Calculated properties

With PBEsol, we obtain for AuBaIn2Si in I4mm a resistivity–mean free path product in the basal plane of 16.39 10⁻¹⁶ Ω m², a (ρλ)_c of 41.23 10⁻¹⁶ Ω m², a Poisson's ratio (Hill) of 0.296, an isotropic aggregate V_P of 3.546 km/s, a S-wave velocity of the polycrystalline material of 1.908 km/s and a Debye temperature derived from elastic moduli of 218.6 K.

With PBEsol, we obtain for LaCoIrGe2 in I-4m2 a resistivity–mean free path product in the basal plane of 26.15 10⁻¹⁶ Ω m², a (ρλ)_c of 9.875 10⁻¹⁶ Ω m², a Poisson's ratio (Hill) of 0.265, an isotropic aggregate V_P of 4.820 km/s, a S-wave velocity of the polycrystalline material of 2.726 km/s and a Debye temperature derived from elastic moduli of 347.6 K.

Calculations on AgCaLaY in P4mm with PBEsol yield a resistivity–mean free path product in the basal plane of 17.47 10⁻¹⁶ Ω m², a (ρλ)_c of 34.90 10⁻¹⁶ Ω m², a Poisson's ratio (Hill) of 0.300, an isotropic aggregate V_P of 3.225 km/s, a S-wave velocity of the polycrystalline material of 1.723 km/s and a Debye temperature derived from elastic moduli of 185.7 K.

With PBEsol, we obtain for AgLaNaY in P4mm a resistivity–mean free path product in the basal plane of 15.90 10⁻¹⁶ Ω m², a (ρλ)_c of 26.07 10⁻¹⁶ Ω m², a Poisson's ratio (Hill) of 0.272, an isotropic aggregate V_P of 2.894 km/s, a S-wave velocity of the polycrystalline material of 1.619 km/s and a Debye temperature derived from elastic moduli of 175.5 K.

With PBEsol, we obtain for D022 Al3Ta in I4/mmm a resistivity–mean free path product in the basal plane of 56.70 10⁻¹⁶ Ω m² and a (ρλ)_c of 40.57 10⁻¹⁶ Ω m².

With r²SCAN, we obtain for TiIrPt2 in P4/mmm a resistivity–mean free path product in the basal plane of 12.63 10⁻¹⁶ Ω m² and a (ρλ)_c of 9.103 10⁻¹⁶ Ω m².

With PBEsol, we obtain for CaGaN in P4/mmm a resistivity–mean free path product in the basal plane of 16.74 10⁻¹⁶ Ω m² and a (ρλ)_c of 12.07 10⁻¹⁶ Ω m².

With r²SCAN, we obtain for AgSb3 in P4/mmm a resistivity–mean free path product in the basal plane of 8.232 10⁻¹⁶ Ω m² and a (ρλ)_c of 18.45 10⁻¹⁶ Ω m².

With PBEsol, we obtain for PdZn3 in I4/mmm a resistivity–mean free path product in the basal plane of 9.249 10⁻¹⁶ Ω m² and a (ρλ)_c of 17.08 10⁻¹⁶ Ω m².

With r²SCAN, we obtain for MoSnTi2 in P4/mmm a resistivity–mean free path product in the basal plane of 20.20 10⁻¹⁶ Ω m² and a (ρλ)_c of 13.71 10⁻¹⁶ Ω m².

Calculations on MgPtSc in I4mm (lattice parameters set to MgScNi values) with PBEsol yield a resistivity–mean free path product in the basal plane of 12.57 10⁻¹⁶ Ω m² and a (ρλ)_c of 9.312 10⁻¹⁶ Ω m².

Calculations on tetragonal AsGe with GAM yield a resistivity–mean free path product in the basal plane of 8.441 10⁻¹⁶ Ω m² and a (ρλ)_c of 112.5 10⁻¹⁶ Ω m².

With PBEsol, we obtain for BaCdAu2Ga in I-4m2 a resistivity–mean free path product in the basal plane of 12.18 10⁻¹⁶ Ω m², a (ρλ)_c of 23.39 10⁻¹⁶ Ω m², a Poisson's ratio (Hill) of 0.397, an isotropic aggregate V_P of 2.938 km/s, a S-wave velocity of the polycrystalline material of 1.212 km/s and a Debye temperature derived from elastic moduli of 141.9 K.

Calculations on AlNbNi2 in P4/mmm (lattice parameters set to NbPd2Al values) with r²SCAN yield a resistivity–mean free path product in the basal plane of 7.105 10⁻¹⁶ Ω m² and a (ρλ)_c of 12.32 10⁻¹⁶ Ω m².

Calculations on CaCu2Hf in P4/mmm with r²SCAN yield a resistivity–mean free path product in the basal plane of 10.30 10⁻¹⁶ Ω m² and a (ρλ)_c of 33.11 10⁻¹⁶ Ω m².

With PBEsol, we obtain for SiTa in I4_1/amd (lattice parameters set to TaAl values) a resistivity–mean free path product in the basal plane of 8.245 10⁻¹⁶ Ω m² and a (ρλ)_c of 8.186 10⁻¹⁶ Ω m².

With r²SCAN, we obtain for Al2RuW in I4/mmm a resistivity–mean free path product in the basal plane of 7.111 10⁻¹⁶ Ω m² and a (ρλ)_c of 7.491 10⁻¹⁶ Ω m².

Calculations on Ge2Ir2LaMg in P-3m1 with PBEsol yield a resistivity–mean free path product in the basal plane of 12.18 10⁻¹⁶ Ω m², a (ρλ)_c of 14.11 10⁻¹⁶ Ω m², a Poisson's ratio (Hill) of 0.289, an isotropic aggregate V_P of 4.385 km/s, a S-wave velocity of the polycrystalline material of 2.387 km/s and a Debye temperature derived from elastic moduli of 300.2 K.

With r²SCAN+D3(BJ)-ATM, we obtain for C2TaTi in P4/mmm a resistivity–mean free path product in the basal plane of 9.488 10⁻¹⁶ Ω m² and a (ρλ)_c of 9.440 10⁻¹⁶ Ω m².

With PBEsol, we obtain for NiRuSi2Zr in I-4m2 a resistivity–mean free path product in the basal plane of 15.42 10⁻¹⁶ Ω m², a (ρλ)_c of 8.748 10⁻¹⁶ Ω m², a Poisson's ratio (Hill) of 0.284, an isotropic aggregate V_P of 6.798 km/s, a S-wave velocity of the polycrystalline material of 3.732 km/s and a Debye temperature derived from elastic moduli of 510.6 K.

Calculations on AuSc2Zn in P4/mmm with r²SCAN yield a resistivity–mean free path product in the basal plane of 28.81 10⁻¹⁶ Ω m² and a (ρλ)_c of 12.02 10⁻¹⁶ Ω m².

Calculations on RhTa2 in I4/mcm with PBEsol yield a resistivity–mean free path product in the basal plane of 16.19 10⁻¹⁶ Ω m², a (ρλ)_c of 13.27 10⁻¹⁶ Ω m², a Poisson's ratio (Hill) of 0.355, an isotropic aggregate V_P of 4.741 km/s, a S-wave velocity of the polycrystalline material of 2.247 km/s and a Debye temperature derived from elastic moduli of 294.4 K.

Calculations on PdPt in P6_3/mmc (lattice parameters set to PtAu values) with r²SCAN yield a resistivity–mean free path product in the basal plane of 4.264 10⁻¹⁶ Ω m² and a (ρλ)_c of 9.085 10⁻¹⁶ Ω m².

Calculations on GaHf4Si in I422 with PBEsol yield a resistivity–mean free path product in the basal plane of 18.61 10⁻¹⁶ Ω m², a (ρλ)_c of 9.579 10⁻¹⁶ Ω m², a Poisson's ratio (Hill) of 0.237, an isotropic aggregate V_P of 4.589 km/s, a S-wave velocity of the polycrystalline material of 2.695 km/s and a Debye temperature derived from elastic moduli of 335.4 K.